DFT results

Within HISS, a Si vacancy with added 2 H near the interface of Si3N4 on Si(001) (3.8 Å into the Si from interface 1) (remark: one site in one model; the defect moves or rebonds away from this site; includes a wider rearrangement of the stack; the carrier is trapped on other atoms nearby; not checked against measurements) is found to have a total detachment energy of 2 H to free atoms at unchanged charge state -1 of 5.60 eV. Within ωB97M(2) with measured sublimation enthalpies, the reaction 1/2 [RhCl(PF3)2]2(g) + 1/4 Si2H6(g) → Rh(s) + 2 PF3(g) + 1/2 SiCl2(g) + 3/4 H2(g) (remark: the same calculation in ωB97M-V missed its lab check) is found to have a change in enthalpy on reaction, ΔH, at 298 K of 1.01 eV. A suspended 0.46 nm diameter [010]-oriented nanowire of orthorhombic Pt1 Si1 in No. 62 (4 atoms per repeat, as Pt2Si2) was studied in r2SCAN (remark: the relaxation wasn't fully converged; magnetic here, unlike the bulk, perhaps spuriously; functionals differ widely on its moments; its moments gain little, and may vanish with more k-points), where its Fermi-level DOS per atom equals 0.735 states/(eV atom). Within HSE06 (partly with r2SCAN force constants) + T-matrix and Boltzmann transport, the point defect Oᵢ in beta-Si₃N₄ (neutral, 1e20 defects/cm³) (remark: the same calculation in r2SCAN missed its lab check; this method makes the pure crystal's conductivity far too high) is found to have a mode-averaged phonon-defect scattering rate at ν = 2 THz of 0.15 ns⁻¹, a mode-averaged phonon-defect scattering rate at ν = 3 THz of 2.3 ns⁻¹, a mode-averaged phonon-defect scattering rate at ν = 4 THz of 3.5 ns⁻¹, a mode-averaged phonon-defect scattering rate at ν = 6 THz of 84 ns⁻¹, a mode-averaged phonon-defect scattering rate at ν = 8 THz of 77 ns⁻¹ and a mode-averaged phonon-defect scattering rate at ν = 12 THz of 75 ns⁻¹. Within HSE06 on r2SCAN+rVV10 geometries, antipolar orthorhombic (Pbca) Hf0.5Zr0.5O2 with Si on 6.25% of the cation sites (clamped to the polar phase's (001) plane at +2% biaxial strain, in its own lowest orientation, one quasi-random Hf15Zr15Si2O64 cell) (remark: not checked against measurements) is found to have a computed Eg (counting any defect levels) of 5.27 eV. Within transition-state theory on rev-vdW-DF2//r2SCAN+rVV10, the reaction O-H* + Ru(EtCp)(dmpd) → O-Ru(EtCp)* + Hdmpd (Ru(EtCp)(dmpd) = (2,4-dimethylpentadienyl)(ethylcyclopentadienyl)ruthenium) at a full inhibitor layer of acetic acid (bound by AcOH + OH* → C2H3O2* + H2O; 3.4 per nm²) on amorphous SiO2 with 4.1 OH per nm² (1.45 nm² cell, gas at 10 Pa) (remark: not checked against measurements; crowded by its periodic images; from a constrained structure, not a true saddle; one patch of a glass that a learned potential made; the slab has a lower form; with estimated vibrations) is found to have a log₁₀ of the net reaction rate per surface site (s⁻¹) at 150 °C, side reactions ignored of -14.7, a log₁₀ of the net reaction rate per surface site (s⁻¹) at 250 °C, side reactions ignored of -12.2 and a log₁₀ of the net reaction rate per surface site (s⁻¹) at 350 °C, side reactions ignored of -10.5. gaseous BH(NHMe)2 (name: bis(methylamino)borane) was studied in ωB97X-D3(BJ), where its B partial atomic charge (Hirshfeld) equals 0.14 e, its Hirshfeld atomic charge of the terminal H on the B centre equals -0.07 e and its Hirshfeld charge on each methylamido ligand equals -0.03 e. a shorted capacitor of polar (Pca21) Hf0.5Zr0.5O2 (001) between Mo(110) electrodes (8 cation planes thick, ordered alloy, bcc Mo strained to fit the film, abrupt single-domain model, polarization counted from cubic fluorite, with 1/2 H added for each outermost cation at its top interface, polarized toward the top interface) was studied in TASK on r2SCAN+rVV10 geometries (remark: the same calculation in HSE06 missed its lab check), where its electron Schottky barrier height with polarization pointing away from the interface equals 2.02 eV, its electron SBH at the interface on the head side of the polarization vector equals 2.16 eV, its depth of the valence-band maximum below the electrode Fermi level (P away from the interface) equals 3.32 eV and its Schottky barrier for holes ΦBp (P toward the contact) equals 3.19 eV. monoclinic Br4 Nb1 in No. 12 was studied in optB88-vdW//rev-vdW-DF2 (remark: not checked against measurements), where its harmonic formation enthalpy at 298 K relative to solid Nb and gaseous Br₂ at 1 bar equals -1.228 eV atom⁻¹. The reaction Si2H6(g) → Si2H5* + H* (dissociative adsorption) at the two atoms of one dimer (bare Si and bare Si) on clean silicon (001) 2×1 surface under an equibiaxial in-plane strain of +1.5% (2.44 nm² cell) was studied in r2SCAN+rVV10 (remark: this method missed its lab check on barriers), where its Ea (relative to the adsorbed state) equals 0.17 eV, its ΔETS with reactants at infinite separation as reference equals -0.46 eV, its reverse barrier equals 2.11 eV and its overall barrier height, largest energy difference between any state and a later, higher one equals 0.17 eV. An In atom (bonded to 5 O at 2.07 to 2.26 Å) in low-density amorphous InGaZnO₄ (5.24 g/cm³) (defect-free, quenched sample 6) was studied in r2SCAN (remark: such values missed their lab check, which had only other elements; a learned potential made the glass), where its indium-115 quadrupolar coupling C_Q equals 93 MHz and its ηQ equals 0.29. Within r2SCAN-D4//ωB97X-D3(BJ), the reaction HfF₂(NH₃)(g) + e⁻ → HfF(NH₃)(g) + F⁻(g) (remark: not checked against measurements; the spin-orbit correction may lower a closed shell slightly too much) is found to have a thermochemical threshold Eth(0 K) of 3.56 eV.